According to RPA@r2SCAN, VGe2 (P6222) has a formation energy of -0.2 eV per atom.

At the MACE-MPA-0 (machine-learned potential) level, ZrCuGa (P-6m2) shows a formation energy of -0.4 eV per atom.

At the DFT-LDA level, CrNiN2 (I-42d) (remark: doubtful: it includes the strain energy of another functional's geometry) shows a formation energy of -0.7 eV per atom.

At the WC level, Zr4NbZn3 (P4/mmm) (remark: doubtful: it includes the strain energy of another functional's geometry) shows a formation energy of -0.2 eV per atom.